Relaxed structures from a DFT study of an O vacancy near the interface of HfO2 on Ge(001)

They can include metastable forms and reference structures, such as a clean host or a free molecule. Learned potentials proposed many of the starting structures, and made any amorphous part.

A periodic cell (Ge88H4Hf37O85), relaxed in HSE06:
214
Lattice="11.3521 0 0 0 11.3521 0 -0.0988 -0.4446 27.7928" pbc="T T T"
Ge 3.418 4.957 0.446
Ge 11.1 8.919 0.407
Ge 8.234 5.611 0.499
Ge 5.953 8.013 0.47
Ge 8.813 0.107 0.636
Ge 0.416 2.564 0.64
Ge 5.252 3.251 0.595
Ge 2.799 0.074 0.682
Ge 9.884 7.141 1.64
Ge 7.17 9.869 1.69
Ge 4.23 6.905 1.813
Ge 1.633 4.213 1.942
Ge 4.331 1.447 1.961
Ge 7.024 4.156 2.013
Ge 1.347 9.942 1.968
Ge 10.128 1.457 2.127
Ge 11.336 5.655 3.088
Ge 2.818 8.411 3.22
Ge 8.53 8.464 3.228
Ge 5.744 11.252 3.203
Ge 2.863 2.731 3.443
Ge 8.555 2.824 3.401
Ge 5.653 5.632 3.397
Ge 0.055 11.288 3.528
Ge 1.39 6.994 4.645
Ge 4.284 9.858 4.645
Ge 7.141 1.296 4.711
Ge 10.011 4.306 4.723
Ge 7.107 7.083 4.729
Ge 4.276 4.173 4.81
Ge 9.907 9.821 4.774
Ge 1.465 1.366 4.898
Ge 5.716 2.712 6.145
Ge 2.794 5.598 6.125
Ge 8.509 5.64 6.14
Ge -0.009 8.375 6.127
Ge 5.658 8.455 6.139
Ge 8.505 -0.098 6.178
Ge -0.02 2.798 6.193
Ge 2.887 11.224 6.181
Ge 4.219 7.01 7.544
Ge 1.409 9.8 7.549
Ge 4.3 1.316 7.598
Ge 9.919 1.338 7.592
Ge 1.425 4.197 7.607
Ge 7.112 4.167 7.551
Ge 9.921 7.014 7.61
Ge 7.09 9.842 7.595
Ge 5.61 5.538 8.935
Ge 5.692 -0.109 9.026
Ge 2.848 2.742 8.987
Ge 8.504 2.762 8.998
Ge -0.022 5.58 9.021
Ge 2.779 8.374 8.986
Ge 8.508 8.437 9.03
Ge 11.31 11.192 8.952
Ge 1.381 1.286 10.321
Ge 7.047 6.955 10.341
Ge 7.11 1.335 10.431
Ge 9.946 4.141 10.446
Ge 4.216 9.796 10.362
Ge 4.239 4.173 10.465
Ge 1.349 7.005 10.473
Ge 9.945 9.846 10.505
Ge 2.779 -0.129 11.723
Ge 5.587 8.323 11.746
Ge -0.001 2.636 11.817
Ge 8.498 5.604 11.786
Ge 8.546 -0.026 11.884
Ge 5.674 2.715 11.851
Ge 2.698 5.517 11.862
Ge -0.037 8.398 11.974
Ge 7.011 9.85 13.059
Ge 4.139 1.301 13.16
Ge 7.272 4.019 13.218
Ge 4.144 6.923 13.229
Ge 1.291 4.1 13.308
Ge 1.463 9.871 13.3
Ge 10.002 1.305 13.426
Ge 9.876 6.944 13.38
Ge 5.842 5.588 14.319
Ge 5.445 11.08 14.427
Ge 8.137 8.298 14.531
Ge 2.592 2.486 14.644
Ge 10.79 5.035 14.56
Ge 3.117 8.666 14.635
Ge 9.119 3.217 14.723
O 6.708 7.168 14.743
Ge 0.247 0.021 14.839
O 4.336 9.908 15.265
O 1.461 1.271 15.517
H 6.258 0.391 15.566
H 11.263 5.33 15.972
O 3.446 2.815 16.133
O 5.756 5.185 16.059
O 2.512 8.434 16.264
O 7.936 8.768 16.256
O 10.896 10.687 16.267
O 2.914 5.614 16.387
O 8.789 2.949 16.489
O 8.386 5.891 16.723
Hf 6.513 7.084 16.869
O 11.27 7.867 17.076
O 4.23 0.478 17.278
O 4.879 7.998 17.277
O 7.954 0.501 17.468
O 5.734 2.997 17.496
Hf 7.451 4.167 17.505
Hf 3.938 4.394 17.524
Hf 1.759 6.877 17.464
Hf 3.925 9.749 17.53
Hf 2.353 1.306 17.607
O 2.003 10.633 17.61
Hf 6.076 1.057 17.896
O 0.192 5.638 18.028
Hf 0.162 9.695 18.005
O 2.187 3.309 18.128
Hf 8.101 9.81 18.098
Hf 9.755 6.734 18.248
O 6.04 10.238 18.212
Hf 9.617 1.594 18.412
O 5.809 5.577 18.415
O 0.432 1.268 18.533
O 7.57 7.68 18.537
O 9.805 10.917 18.667
O 2.763 5.66 18.918
O 1.781 8.32 18.933
O 9.786 8.65 18.896
O 7.973 2.744 19.032
O 10.407 3.467 19.042
O 8.294 5.242 19.016
Hf 0.874 4.216 19.283
O 3.919 9.86 19.562
O 2.839 1.13 19.709
O 5.678 0.955 19.817
O 4.193 3.751 19.919
Hf 6.76 6.415 19.959
O 0.39 10.237 20.096
O 7.749 10.208 20.095
O 10.148 6.218 20.266
Hf 0.967 0.864 20.537
O 9.87 1.284 20.498
Hf 8.975 3.971 20.489
Hf 5.722 10.226 20.511
O 5.985 8.16 20.551
Hf 2.417 9.078 20.738
Hf 9.592 10.457 20.818
Hf 4.364 2.048 20.871
O 1.229 2.852 20.898
Hf 3.377 5.431 20.862
O 1.174 5.432 21.011
O 3.335 7.361 21.332
O 7.782 5.377 21.384
O 5.324 5.783 21.505
O 10.406 3.617 21.948
Hf 10.932 6.934 21.935
O 9.618 8.693 21.931
O 2.056 10.847 21.896
O 7.925 2.972 22.044
O 4.2 9.551 22.025
O 5.448 0.311 22.201
O 0.94 8.417 22.159
O 8.386 0.071 22.382
O 11.065 0.281 22.365
Hf 5.17 7.764 22.426
O 3.185 1.716 22.512
O 5.263 3.1 22.495
Hf 0.937 4.011 22.571
O 2.966 4.459 22.598
Hf 9.456 1.792 22.672
Hf 6.662 4.498 22.83
O 6.775 9.206 22.793
Hf 3.686 -0.147 23.257
O 9.563 6.52 23.354
O 6.78 6.727 23.376
Hf 0.651 10.059 23.364
O 0.645 5.794 23.524
Hf 8.411 8.273 23.672
Hf 6.791 -0.208 23.752
Hf 3.816 3.201 23.934
O 4.583 7.492 24.335
O 2.445 9.879 24.275
O 1.537 3.291 24.415
O 9.648 3.463 24.418
O 10.43 9.225 24.39
O 9.475 1.062 24.598
O 4.991 4.74 24.575
O 5.016 10.436 24.619
O 6.918 1.627 24.677
O 7.446 4.589 24.73
O 8.053 9.97 24.917
O 3.314 1.456 25.024
O 0.44 0.034 25.084
Hf 9.394 5.421 25.071
Hf 6.126 6.343 25.288
Hf 1.452 5.779 25.425
O 8.154 7.078 25.433
Hf 3.7 8.893 25.586
Hf 9.796 10.725 25.584
Hf 1.407 1.632 25.673
Hf 8.394 2.475 25.657
O 2.239 7.492 25.798
O 11.039 5.804 26.16
O 2.659 4.61 26.588
O 5.292 7.883 26.618
O 11.237 2.483 26.769
O 8.712 4.205 26.916
H 0.342 8.128 26.891
O 8.594 0.697 26.959
H 5.634 2.357 26.992
O 3.359 10.027 27.188
O 6.734 6.092 27.533
O 9.956 9.914 27.544
O 1.663 0.963 27.687

A periodic cell (Ge176H8Hf74O171, charge +2), relaxed in HSE06:
429
Lattice="11.3521 11.3521 0 -11.3521 11.3521 0 -0.0988 -0.4446 27.7928" pbc="T T T"
Ge -0.28 8.847 0.401
Ge -0.263 20.17 0.439
Ge 0.382 2.469 0.49
Ge -3.148 5.557 0.496
Ge -5.436 7.991 0.468
Ge 5.889 7.975 0.494
Ge 3.336 16.291 0.52
Ge -3.153 16.91 0.514
Ge -8.657 11.429 0.583
Ge -2.593 11.377 0.628
Ge 0.362 13.867 0.641
Ge 5.172 14.569 0.63
Ge 3.34 5.042 0.657
Ge 8.778 11.332 0.666
Ge 2.752 11.389 0.673
Ge -6.215 14.623 0.656
Ge -1.507 7.069 1.655
Ge -4.241 9.827 1.706
Ge 7.108 9.804 1.72
Ge -1.503 18.407 1.679
Ge 4.209 18.242 1.826
Ge 1.494 4.112 1.932
Ge -7.124 12.751 1.921
Ge 1.319 21.285 1.944
Ge 4.25 6.915 1.957
Ge 1.304 9.908 1.958
Ge 4.271 12.746 1.972
Ge -4.381 15.486 2.027
Ge 1.546 15.498 1.986
Ge 6.975 15.482 2.01
Ge -1.242 1.401 2.06
Ge -1.28 12.734 2.104
Ge -0.038 5.633 3.137
Ge -2.847 8.439 3.236
Ge -5.665 11.248 3.193
Ge 5.713 11.228 3.229
Ge -0.03 16.992 3.166
Ge 2.798 19.763 3.206
Ge -2.833 2.768 3.339
Ge 2.796 8.424 3.258
Ge -2.845 19.78 3.255
Ge -8.546 14.048 3.439
Ge -2.847 14.13 3.366
Ge 5.63 16.967 3.402
Ge -11.322 11.27 3.508
Ge 0.027 11.258 3.523
Ge 2.835 14.05 3.472
Ge -5.68 16.965 3.468
Ge -7.101 9.838 4.643
Ge -1.419 4.249 4.691
Ge 1.377 6.986 4.657
Ge -4.27 7.063 4.729
Ge 4.252 9.847 4.678
Ge -4.258 12.627 4.697
Ge 7.12 12.629 4.701
Ge -1.411 15.597 4.709
Ge 1.39 18.358 4.656
Ge 7.111 7.063 4.776
Ge -1.467 9.803 4.769
Ge -7.116 15.5 4.798
Ge 4.255 15.513 4.809
Ge -1.458 21.166 4.761
Ge -9.917 12.683 4.894
Ge 1.434 12.682 4.902
Ge -2.844 5.636 6.143
Ge 2.793 5.593 6.13
Ge -0.013 8.381 6.133
Ge -5.701 8.461 6.141
Ge -5.662 14.061 6.142
Ge 5.708 14.065 6.141
Ge 2.796 16.954 6.128
Ge -0.007 19.746 6.132
Ge -0.029 2.807 6.177
Ge 5.656 8.458 6.162
Ge -8.468 11.224 6.191
Ge 2.884 11.23 6.21
Ge -2.867 11.252 6.161
Ge 8.499 11.251 6.168
Ge -0.028 14.155 6.189
Ge -2.824 16.985 6.173
Ge -4.249 4.166 7.542
Ge -7.14 7.021 7.54
Ge 4.21 7.012 7.545
Ge -4.255 15.512 7.543
Ge -1.447 1.347 7.569
Ge 1.413 4.204 7.593
Ge -1.422 7.012 7.6
Ge -9.942 9.805 7.555
Ge 1.407 9.797 7.556
Ge -4.275 9.856 7.585
Ge 7.086 9.858 7.592
Ge -7.056 12.668 7.6
Ge -1.455 12.693 7.569
Ge 4.303 12.678 7.601
Ge 1.418 15.561 7.593
Ge -1.405 18.372 7.61
Ge -5.712 5.58 8.933
Ge 5.64 5.575 8.941
Ge -0.018 11.239 8.95
Ge -0.014 -0.107 8.952
Ge -2.836 2.783 8.997
Ge 2.851 2.762 8.982
Ge -0.006 5.595 9.02
Ge -8.553 8.401 9.003
Ge 2.799 8.395 9.005
Ge -2.831 8.463 9.007
Ge 8.526 8.463 9.015
Ge -5.659 11.255 9.032
Ge 5.699 11.259 9.029
Ge -2.843 14.131 9
Ge 2.854 14.118 8.98
Ge 0.003 16.952 9.025
Ge 1.406 1.317 10.331
Ge -4.287 7.004 10.323
Ge 7.068 7 10.33
Ge 1.409 12.664 10.324
Ge -1.384 4.158 10.432
Ge 4.243 4.197 10.441
Ge -7.126 9.825 10.38
Ge 4.236 9.821 10.373
Ge -4.236 12.699 10.419
Ge 7.121 12.702 10.413
Ge -1.383 15.512 10.425
Ge 4.243 15.554 10.432
Ge 1.368 7.018 10.47
Ge -1.401 9.869 10.473
Ge 9.955 9.874 10.476
Ge 1.372 18.378 10.473
Ge -2.826 5.658 11.739
Ge 2.807 11.258 11.741
Ge -2.819 17.006 11.746
Ge 0.033 2.671 11.82
Ge -5.724 8.37 11.754
Ge 5.632 8.37 11.761
Ge -8.555 11.263 11.752
Ge 0.035 14.024 11.809
Ge -5.668 14.097 11.827
Ge 5.687 14.102 11.811
Ge 2.748 5.566 11.882
Ge -2.776 11.362 11.88
Ge 8.576 11.365 11.88
Ge 2.751 16.92 11.873
Ge 0 8.45 11.96
Ge 0.004 19.809 11.965
Ge -4.075 4.08 13.124
Ge -4.31 9.898 13.063
Ge 7.051 9.898 13.068
Ge 4.173 12.706 13.149
Ge -4.063 15.426 13.136
Ge -7.162 6.976 13.237
Ge 4.194 6.975 13.247
Ge -7.194 12.709 13.167
Ge 1.325 4.133 13.302
Ge -1.459 6.991 13.336
Ge -9.885 9.923 13.33
Ge 1.483 9.908 13.311
Ge 1.332 15.483 13.29
Ge -1.453 18.348 13.339
Ge -1.32 1.341 13.414
Ge -1.312 12.695 13.406
Ge -5.458 5.631 14.3
Ge -5.438 16.994 14.3
Ge -5.861 11.152 14.431
Ge 5.499 11.156 14.43
Ge -0.542 5.087 14.533
Ge -3.173 8.345 14.53
Ge 8.197 8.359 14.548
Ge -0.528 16.442 14.527
Ge -2.251 3.287 14.601
Ge -8.188 8.728 14.631
Ge 3.166 8.725 14.649
Ge -2.23 14.637 14.616
Ge 2.61 2.529 14.683
O -4.583 7.199 14.704
O 6.786 7.212 14.706
Ge 2.63 13.88 14.66
Ge 0.256 0.074 14.9
Ge 0.281 11.42 14.86
O -6.99 9.988 15.227
O 4.354 10.006 15.225
O 1.47 1.326 15.518
O 1.502 12.662 15.498
H -5.043 11.808 15.558
H 6.312 11.812 15.563
H -0.102 5.354 15.96
O 5.832 16.544 16.015
O -5.491 16.554 16.012
H -0.076 16.711 15.95
O -7.865 14.196 16.14
O 3.496 14.187 16.127
O -3.368 8.797 16.238
O 2.57 19.794 16.232
O -2.68 3.012 16.299
O 2.57 8.461 16.256
O 8.001 8.802 16.259
O -0.428 10.74 16.275
O 10.893 10.755 16.322
O -2.633 14.368 16.329
O 2.971 5.638 16.382
O 2.982 16.975 16.378
O -2.918 5.925 16.693
O -2.891 17.288 16.69
Hf -4.794 7.102 16.85
Hf 6.572 7.113 16.854
O -0.028 7.898 17.03
O -0.006 19.232 17.042
O -6.407 8.066 17.191
O 4.965 8.089 17.169
O -7.067 11.88 17.322
O 4.318 11.887 17.325
Hf 1.789 6.896 17.448
Hf 1.813 18.246 17.443
Hf -3.88 4.177 17.469
O -9.298 10.645 17.542
O 8.062 11.84 17.505
O -3.34 11.867 17.468
O -5.604 14.382 17.498
O 5.752 14.377 17.508
Hf -3.891 15.54 17.457
Hf 3.972 15.753 17.546
Hf 3.941 4.396 17.56
Hf -7.365 9.797 17.553
Hf 4.011 9.814 17.551
O 2.064 10.65 17.588
Hf -8.968 12.663 17.699
Hf 2.419 12.661 17.652
Hf -5.207 12.452 17.948
O 0.218 5.645 17.953
Hf 0.203 9.697 18.017
Hf 6.197 12.461 17.971
O 0.242 16.983 17.969
Hf 0.231 21.05 18.037
O 2.173 3.332 18.124
Hf -3.219 9.817 18.112
O 2.215 14.665 18.127
Hf -1.562 6.723 18.218
Hf 8.157 9.808 18.161
O -5.275 10.279 18.209
O 6.091 10.284 18.231
Hf -1.546 18.058 18.203
O -5.543 5.615 18.369
O 5.818 5.626 18.363
Hf -1.647 1.547 18.521
O -3.775 7.702 18.52
O 7.583 7.703 18.534
O 0.477 12.594 18.544
Hf -1.685 12.918 18.451
O 0.467 1.224 18.572
O -1.514 10.901 18.703
O -1.535 8.635 18.842
O 9.846 10.884 18.838
O -1.511 19.956 18.849
O 2.77 5.682 18.908
O 1.783 8.329 18.928
O 2.786 17.009 18.916
O 1.863 19.679 18.894
O -0.937 3.471 18.994
O -3.058 5.248 18.983
O -3.351 14.099 18.964
O 7.999 14.055 18.973
O -0.914 14.818 18.997
O -3.055 16.603 18.975
Hf 0.865 4.258 19.301
Hf 0.898 15.587 19.273
O 3.939 9.85 19.567
O -7.403 9.888 19.57
O -8.497 12.479 19.743
O 2.875 12.48 19.73
Hf -4.592 6.435 19.933
O -5.625 12.325 19.858
O 5.719 12.326 19.863
O -7.135 15.121 19.871
O 4.224 15.103 19.932
Hf -4.591 17.781 19.936
O -3.583 10.2 20.1
O 0.426 10.227 20.102
O 7.745 10.191 20.142
O 0.585 21.577 20.053
O -1.162 6.187 20.215
O -1.16 17.461 20.231
Hf -2.338 4.014 20.485
O -5.375 8.171 20.53
O 5.969 8.159 20.534
Hf 5.736 10.234 20.548
O -1.466 12.662 20.5
Hf -2.336 15.352 20.453
O -1.316 1.345 20.602
Hf -5.608 10.246 20.556
Hf 0.995 12.204 20.553
Hf 0.984 0.863 20.652
Hf -8.93 9.114 20.739
Hf 2.415 9.073 20.745
O 1.231 2.879 20.837
Hf 3.374 5.432 20.856
Hf -1.755 10.454 20.861
Hf -6.953 13.438 20.884
Hf 4.393 13.411 20.91
O 1.24 14.199 20.88
Hf 3.396 16.79 20.868
O 1.211 5.452 21.015
Hf 9.573 10.435 20.956
O 1.206 16.77 21.014
O -3.547 5.423 21.345
O 3.341 7.361 21.345
O -3.545 16.754 21.345
O 3.339 18.716 21.322
O -6.008 5.786 21.486
O 5.339 5.787 21.485
O -0.934 3.871 21.917
Hf -0.352 6.817 21.936
O -1.734 8.706 21.938
O 2.055 10.842 21.907
O -0.924 14.991 21.946
Hf -0.439 18.218 21.927
O -1.796 19.939 21.908
O -7.166 9.563 22.022
O 4.192 9.552 22.036
O -9.332 10.848 21.99
O -3.401 14.346 22.003
O -3.331 3.014 22.061
O 0.914 19.7 22.115
O 0.93 8.39 22.161
O -5.923 11.674 22.233
O 5.449 11.672 22.218
O 10.919 11.238 22.349
Hf -6.195 7.777 22.403
Hf 5.17 7.764 22.414
O -2.984 11.453 22.362
O 8.381 11.501 22.391
O -0.302 11.619 22.367
O 3.004 4.388 22.531
O -8.144 13.093 22.475
O 3.191 13.079 22.534
O -6.05 14.488 22.482
O 5.299 14.467 22.538
Hf 0.976 3.905 22.631
Hf 0.974 15.348 22.556
O 2.997 15.81 22.609
O -4.593 9.239 22.745
Hf -1.897 13.16 22.669
Hf -1.691 1.855 22.755
Hf -4.615 4.496 22.781
O 6.769 9.208 22.758
Hf -4.657 15.866 22.785
O -1.796 6.513 23.336
Hf -7.707 11.223 23.293
Hf 3.693 11.205 23.272
O -1.822 17.793 23.347
O 0.352 2.061 23.401
O 6.764 6.698 23.383
O -4.573 6.758 23.351
Hf 0.641 10.034 23.365
Hf 0.619 21.252 23.435
O 0.624 5.741 23.518
O 0.631 17.119 23.518
Hf -2.948 8.256 23.634
Hf 8.383 8.214 23.665
Hf 6.829 11.163 23.748
Hf -4.585 11.137 23.762
Hf -7.524 14.554 23.953
Hf 3.843 14.566 23.97
O -6.762 7.491 24.321
O 4.606 7.505 24.341
O -8.889 9.801 24.275
O 2.421 9.928 24.298
O -1.813 3.414 24.426
O -0.92 9.217 24.412
O -1.744 14.751 24.408
O -0.991 20.402 24.42
O 1.535 14.688 24.45
O -6.349 10.435 24.637
O 5.011 10.432 24.616
O 9.426 12.318 24.642
O -2.007 12.369 24.591
O 1.855 3.703 24.674
O -3.959 4.649 24.693
O 4.947 4.734 24.665
O -4.561 12.976 24.721
O -3.929 15.883 24.72
O 4.902 16.098 24.724
O 6.868 12.952 24.784
O -3.318 9.932 24.9
O 8.014 9.901 24.899
O -8.262 12.749 24.904
Hf -1.981 5.409 25.032
O -10.995 11.174 25.136
O 0.387 11.431 25.076
O 3.295 12.83 25.063
Hf -1.984 16.732 25.059
Hf 1.116 1.721 25.241
Hf -5.233 6.339 25.259
Hf 6.084 6.317 25.296
Hf 1.447 5.75 25.439
O -3.194 7.063 25.433
Hf 1.428 17.059 25.426
O -3.226 18.36 25.454
Hf -7.672 8.852 25.576
Hf 3.668 8.88 25.564
Hf 9.773 10.601 25.601
Hf -1.59 10.703 25.576
Hf -3.053 13.812 25.633
O 2.184 7.548 25.676
Hf 1.391 13.004 25.671
Hf 8.4 13.723 25.708
O 2.236 18.769 25.804
O -0.354 5.747 26.148
O -0.343 17.104 26.156
O -6.064 7.861 26.624
O -0.242 2.409 26.654
O 5.224 7.824 26.657
O 2.546 15.897 26.696
O -0.144 13.83 26.79
O -2.708 4.147 26.922
O 2.636 4.991 26.888
H 0.313 8.048 26.888
O -2.698 15.506 26.936
H 0.31 19.351 26.923
O 8.564 11.906 27.002
O -2.811 11.979 26.98
H 5.533 13.687 27.022
H -5.846 13.795 27.031
O -8.003 9.953 27.219
O 3.347 9.991 27.214
O -4.619 6.092 27.584
O 9.878 9.742 27.591
O -1.454 9.817 27.562
O -9.788 12.259 27.583
O -4.642 17.429 27.603
O 1.628 12.297 27.707
